Computed values

HSE06 hybrid DFT gives the point defect Nb_La in cubic lanthana (24d site, 6-fold O coordination, mean distance 2.45 Å) an upper limit of the stable charge-state range of 2 e.
DD-RSH-CAM gives Rh on Cd's site in Mg3CdTe4 (space group P-43m) (an ordered alloy) an upper limit of the stable charge-state range of 1 e and a lowest stable charge state q of -1 e.
DD-RSH-CAM predicts that the point defect Pdᵢ in ordered Hf₀.₅Zr₀.₅O₂ (space group #4) (ordered phase of the alloy) (remark: a further charge may be stable; a lower state may be missing; this method missed its lab check) has an upper limit of the stable charge-state range of 4 e and a lowest stable charge state q of -4 e.
HSE06 hybrid DFT predicts that B on Zr's site in ZrO2 (space group Pca21) (remark: a further charge may be stable; not checked against measurements) has an upper limit of the stable charge-state range of 2 e.